At the r2SCAN+rVV10 level, the rock-salt HoS(100)/orthorhombic Ag5SbS4(010) interface shows a shortest distance across of 2.50 Å and an interface dipole of -2.45 eV. According to r2SCAN+rVV10, the hexagonal WB2(0001)/cubic C(100) interface has a shortest distance across of 2.13 Å and an interface dipole of -0.30 eV. At the r2SCAN+rVV10 level, the orthorhombic Ir3Si4(100)/tetragonal Pr2O2Te(101) interface shows a shortest distance across of 1.67 Å and an interface dipole of 2.63 eV. According to r2SCAN+rVV10, the L12 NbIr3(111)/trigonal SiO2(10-10) interface has a shortest distance across of 1.93 Å.